DFT results

[r2SCAN] MoNb₁₂W₃ [I4/mmm]: volume = 17.3 Å³/atom
[PBEsol] MoNTi [I4₁md], uniaxial [110] strain of +1%: calculated band gap = 0.00 eV
[MACE-MPA-0 (machine-learned potential)] scrutinyite (O₂Pb): formation energy = -0.99 eV/atom [experiment: formation enthalpy -265.8 kJ/mol, or -0.9183 eV/atom (α, 298 K)]
[HSE06] Zr3ScPt4Pd8 [I4/mmm]: density of states within about 0.4 eV of the Fermi level = 0.114 states/eV per atom
[r2SCAN+D3(BJ)-ATM] C-type Lu₂O₇Si₂, external pressure of 1.5 GPa: hole mass (harmonic mean over directions) = 2.691 m_e
[SevenNet-l3i5 (machine-learned potential)] CrSbZr [Pnma], uniaxial [010] strain of -0.8%: energy relative to the unstrained cell = 0.167 meV/atom, uniaxial stress, positive in tension = -0.332 GPa
[rev-vdW-DF2] SeO2 [P42/mbc]: onset of strong absorption (10 per μm) = 3.761 eV, reflectance at 589 nm = 16.21 %, refractive index at 589 nm = 2.348, extinction coefficient at 589 nm = 0.000, refractive index at 193 nm = 1.503, extinction coefficient at 193 nm = 1.394 [experiment: refractive index 1.76 (at 589 nm)]
[r2SCAN] MnAl6 [Cmcm], -2.4% uniaxial strain along [010], other dimensions held: mean distance to the nearest neighbour = 2.456 Å, shortest distance from Mn to its first shell of neighbours = 2.384 Å, longest distance from Mn to its first shell of neighbours = 2.598 Å
[HSE06] In2Al2NP3 [Pmm2] (remark: doubtful: it includes the strain energy of another functional's geometry): formation energy = -0.46 eV/atom
[MVS] Fe₃Ni₅Pt₂ [P3m1]: density of states within about 0.2 eV of the Fermi level = 1.176 states/eV per atom, spin polarisation near the Fermi level = -75.81 %, largest spin moment on one atom = 2.922 μB
[SCAN+rVV10] Mg₂PbS₄Zn [P3m1]: hole mass (harmonic mean over directions) = 1.600 m_e
[r2SCAN] CaIn₂Pd₄Sn [R3̄m]: density of states within about 0.2 eV of the Fermi level = 0.316 states/eV per atom, shear modulus (Hill average) = 28.33 GPa, Young's modulus (Hill average) = 77.81 GPa, elastic constant C11 = 157.4 GPa, elastic constant C12 = 82.62 GPa, elastic constant C13 = 77.01 GPa